* La$_{6}$C$_{2}$BiSb (#225): r²SCAN near-Fermi-level density of states (DOS, window half-width ≈ 0.4 eV) 0.693 states/eV per atom, modulus of rigidity (Hill average) 40.30 GPa, E$_{VRH}$ 100.4 GPa, mixing energy relative to La$_{3}$CSb and La$_{3}$CBi in the Pm-3m structure 0.751 meV per atom, ν$_{H}$ 0.246, polycrystalline longitudinal sound velocity 4.136 km/s
* MgC2 (P42/mnm), Te substituting for Mg, 1 in 8: WC (remark: doubtful: it includes the strain energy of another functional's geometry) substitution energy 4.83 eV
* SrTa$_{4}$O$_{11}$ (#182), Cu incorporated on the Ta sublattice (site 1 of 2), 1 of 8 replaced: r2SCAN+rVV10 substitution energy 13.05 eV
* MoMn$_{2}$Si (#12): GGA-PBEsol B$_{0}$ 278 GPa